First-principles data

compound	space group	method	calculated bandgap energy [eV]
InAt3	No. 12	HSE06+D3	1.78